{"compound": "CaBeSn2P4", "space_group": "I-4, no. 82", "method": "B3LYP", "εs": 12}
{"compound": "MgMnTi2O6", "space_group": "R3, no. 146", "method": "r2SCAN+U, with HSE06's ε∞", "εs": 19}
{"compound": "LuP3O9", "space_group": "Cc, no. 9", "method": "r2SCAN+rVV10", "εs": 6}
{"compound": "Ca2MgO3", "space_group": "P-3m1, no. 164", "method": "r2SCAN0", "εs": 13}
{"compound": "Cu2AlBS4", "space_group": "I-4, no. 82", "method": "HSEsol", "εs": 8}
{"compound": "scheelite-type BaWO4", "method": "r2SCANh", "εs": 8, "lab value": "static permittivity = 8.2 (ceramic, microwave)"}
{"compound": "Ca2Ge7O16", "space_group": "P-4b2", "method": "r2SCANh", "εs": 9}
{"compound": "Cs3VF8", "space_group": "P63mc, no. 186", "method": "r2SCAN+U", "εs": 9}
{"compound": "Tb2HgO4", "space_group": "C2/m", "method": "r2SCANh", "εs": 13}
{"compound": "MgMo2O4", "space_group": "Fd-3m", "method": "r2SCAN+U+rVV10, with HSE06's ε∞", "εs": 9}
{"compound": "yttrium aluminium monoclinic (Y4Al2O9)", "method": "DFT-r2SCAN", "εs": 14}
{"compound": "CuTaO3", "space_group": "C2/m, no. 12", "method": "DFT-HSE06", "εs": 12}